Computed values

When one impact of a neutral 25 eV Ar atom on H-terminated Si(111) with 7.8 H per nm² replaced by F (θ = 0°, impact point 0.1 Å from the uppermost Si atom, impact parameter 0.10 Å to an F at +1.6 Å and 0.10 Å to an Si at 0 Å relative to the top, Ts = 0 K, depth positive below the highest host atom, negative above) is calculated with r2SCAN molecular dynamics (remark: one trajectory, not a mean), the kinetic energy of the substrate at t = 1.2 fs is 0.00 eV, the kinetic energy of the substrate at t = 7.1 fs is 0.00 eV, the kinetic energy of the substrate at t = 13 fs is 0.07 eV, the kinetic energy of the substrate at t = 20.5 fs is 4.29 eV, the kinetic energy of the substrate at t = 21.9 fs is 6.09 eV and the kinetic energy of the substrate at t = 51.2 fs is 17.44 eV.